DFT results

| formula | system | theory | remark | initial-state O 1s core-level shift (CLS) from the mean O binding energy in the defect-free film [eV] | O 1s BE shift (initial state only, same atom, defective minus pristine) [eV] |
|---|---|---|---|---|---|
| InGaZnO4 in a low-density amorphous state at 5.24 g/cm³ | O atom (bonded to 3 Zn; 2.98 Å from the defect) at an O vacancy (charge 0; the missing O was bonded to 1 In, 1 Ga and 1 Zn; nearest metals Ga at 1.5 Å, Zn at 1.7 Å, In at 2.3 Å, Zn at 3.0 Å and Zn at 3.2 Å) | DFT-r2SCAN | not checked against measurements; a learned potential made the glass; the structure isn't a minimum in HSE06; with the core hole its sign may differ | -0.44 | -0.02 |
| amorphous multicomponent oxide with In, Ga and Zn cations in a mole ratio of 5:1:6 | O atom (bonded to 2 In, 1 Ga and 1 Zn; 2.69 Å from the defect) at an O vacancy (charge 0; the missing O was bonded to 2 In, 1 Ga and 1 Zn; nearest metals Ga at 1.6 Å, In at 1.8 Å, Zn at 2.3 Å, In at 2.7 Å and In at 3.5 Å) | DFT-r2SCAN | not checked against measurements; a learned potential made the glass; with the core hole its sign may differ | 0.19 | 0.04 |
| indium gallium oxide (amorphous, 2 In per 1 Ga) | O atom (bonded to 2 In and 2 Ga; to 3 In and 1 Ga without the defect; 2.69 Å from the defect) at interstitial H (charge +1; as a hydroxyl; nearest metals Ga at 2.3 Å, Ga at 2.5 Å, In at 2.7 Å, In at 3.1 Å and In at 3.3 Å) | DFT-r2SCAN | not checked against measurements; a learned potential made the glass; includes a lasting rearrangement of the glass; without the cell's charged background, about 0.2 eV higher per unit of positive charge; with the core hole its sign may differ | 0.55 | 0.64 |
| amorphous multicomponent oxide with In, Ga and Zn cations in a mole ratio of 1:2:1 | O atom (bonded to 2 In and 1 Ga; 3.16 Å from the defect) at an O vacancy (charge 0; the missing O was bonded to 2 Ga and 1 Zn; nearest metals Zn at 1.6 Å, Ga at 1.6 Å, Ga at 1.6 Å, Ga at 3.1 Å and Ga at 3.3 Å) | DFT-r2SCAN | not checked against measurements; a learned potential made the glass; with the core hole its sign may differ | 0.02 | -0.16 |
| amorphous multicomponent oxide with In, Ga and Zn cations in a mole ratio of 2:1:1 | O atom (bonded to 3 In and 1 Zn; 2.74 Å from the defect) at an O vacancy holding two H (charge +2; as one H on metal and a hydroxyl; the missing O was bonded to 4 In; nearest metals In at 2.0 Å, In at 2.3 Å, In at 2.4 Å, In at 2.7 Å and In at 3.6 Å) | DFT-r2SCAN | not checked against measurements; a learned potential made the glass; without the cell's charged background, about 0.2 eV higher per unit of positive charge; with the core hole its sign may differ | 0.65 | 0.39 |
| indium zinc oxide (amorphous, 1 In per 3 Zn) | O atom (bonded to 3 In and 2 Zn; to 2 In and 2 Zn without the defect; 3.31 Å from the defect) at interstitial H (charge -1; as H on metal; nearest metals Zn at 1.6 Å, Zn at 1.9 Å, In at 2.9 Å, Zn at 3.0 Å and Zn at 3.0 Å) | DFT-r2SCAN | not checked against measurements; a learned potential made the glass; usually not the lowest form at this charge; without the cell's charged background, about 0.2 eV higher per unit of positive charge; with the core hole its sign may differ | -0.28 | -0.27 |
| amorphous multicomponent oxide with In, Ga and Zn cations in a mole ratio of 1:1:2 | O atom (bonded to 1 In and 3 Zn; 3.79 Å from the defect) at interstitial H (charge -1; as a hydroxyl; nearest metals Zn at 2.3 Å, Zn at 2.4 Å, In at 2.5 Å, Zn at 2.8 Å and Zn at 3.1 Å) | DFT-r2SCAN | not checked against measurements; a learned potential made the glass; metals trap two of the electrons, and in HSE06 such forms are almost never as stable as charge +1; without the cell's charged background, about 0.2 eV higher per unit of positive charge; with the core hole its sign may differ | 0.48 | 0.04 |
| amorphous multicomponent oxide with In, Ga and Zn cations in a mole ratio of 10:1:1 | O atom (bonded to 3 In; to 3 In and 1 Zn without the defect; 2.61 Å from the defect) at an O vacancy (charge +2; the missing O was bonded to 3 In; nearest metals In at 1.9 Å, In at 2.2 Å, In at 2.6 Å, In at 3.5 Å and In at 3.7 Å) | DFT-r2SCAN | not checked against measurements; a learned potential made the glass; the structure isn't a minimum in HSE06; includes a lasting rearrangement of the glass; without the cell's charged background, about 0.2 eV higher per unit of positive charge; with the core hole its sign may differ | -0.04 | 0.25 |
| amorphous multicomponent oxide with In, Ga and Zn cations in a mole ratio of 3:1:2 | O atom (bonded to 2 In and 1 Zn; 3.65 Å from the defect) at interstitial H (charge +1; as a hydroxyl; nearest metals In at 2.6 Å, In at 2.6 Å, In at 2.7 Å, In at 3.1 Å and In at 3.3 Å) | DFT-r2SCAN | not checked against measurements; a learned potential made the glass; without the cell's charged background, about 0.2 eV higher per unit of positive charge; with the core hole its sign may differ | -0.31 | -0.02 |
| amorphous multicomponent oxide with In, Ga and Zn cations in a mole ratio of 4:2:3 | O atom (bonded to 2 In and 2 Zn; 2.70 Å from the defect) at interstitial H (charge -1; as H on metal; nearest metals Zn at 1.6 Å, Zn at 2.0 Å, Ga at 2.5 Å, In at 3.2 Å and In at 3.2 Å) | DFT-r2SCAN | not checked against measurements; a learned potential made the glass; usually not the lowest form at this charge; without the cell's charged background, about 0.2 eV higher per unit of positive charge; with the core hole its sign may differ | -0.09 | -0.40 |
| amorphous In-Ga-Zn oxide (In:Ga:Zn = 4:1:1) | O atom (bonded to 4 In; 3.23 Å from the defect) at interstitial H (charge -1; as a hydroxyl; nearest metals In at 2.4 Å, Zn at 2.5 Å, In at 2.5 Å, In at 2.8 Å and In at 2.9 Å) | DFT-r2SCAN | not checked against measurements; a learned potential made the glass; metals trap two of the electrons, and in HSE06 such forms are almost never as stable as charge +1; includes a lasting rearrangement of the glass; without the cell's charged background, about 0.2 eV higher per unit of positive charge; with the core hole its sign may differ | -0.23 | -0.31 |
| amorphous In-Ga-Zn oxide (In:Ga:Zn = 2:1:2) | O atom (bonded to 3 In and 1 Zn; 3.23 Å from the defect) at interstitial H (charge +1; as a hydroxyl; nearest metals Zn at 2.5 Å, Zn at 2.6 Å, In at 2.8 Å, Zn at 2.9 Å and Zn at 3.0 Å) | DFT-r2SCAN | not checked against measurements; a learned potential made the glass; without the cell's charged background, about 0.2 eV higher per unit of positive charge; with the core hole its sign may differ | 0.33 | 0.13 |
| amorphous multicomponent oxide with In, Ga and Zn cations in a mole ratio of 1:1:4 | O atom (bonded to 1 In and 3 Zn; 3.86 Å from the defect) at interstitial H (charge -1; as H on metal; nearest metals Zn at 1.7 Å, Zn at 1.8 Å, Zn at 2.4 Å, Zn at 2.6 Å and Zn at 2.6 Å) | DFT-r2SCAN | not checked against measurements; a learned potential made the glass; usually not the lowest form at this charge; without the cell's charged background, about 0.2 eV higher per unit of positive charge; with the core hole its sign may differ | 0.14 | 0.03 |
| a-Ga2O3 | O atom (bonded to 3 Ga; 3.92 Å from the defect) at interstitial H (charge -1; as H on metal; nearest metals Ga at 1.6 Å, Ga at 1.7 Å, Ga at 2.5 Å, Ga at 2.6 Å and Ga at 3.2 Å) | DFT-r2SCAN | not checked against measurements; a learned potential made the glass; usually not the lowest form at this charge; without the cell's charged background, about 0.2 eV higher per unit of positive charge; with the core hole its sign may differ | -0.23 | -0.19 |
| amorphous multicomponent oxide with In, Ga and Zn cations in a mole ratio of 1:3:6 | O atom (bonded to 1 Ga and 3 Zn; 2.63 Å from the defect) at interstitial H (charge -1; as H on metal; nearest metals Ga at 1.6 Å, Zn at 2.1 Å, In at 2.7 Å, Zn at 3.2 Å and Ga at 3.3 Å) | DFT-r2SCAN | not checked against measurements; a learned potential made the glass; usually not the lowest form at this charge; includes a lasting rearrangement of the glass; without the cell's charged background, about 0.2 eV higher per unit of positive charge; with the core hole its sign may differ | 0.11 | 0.03 |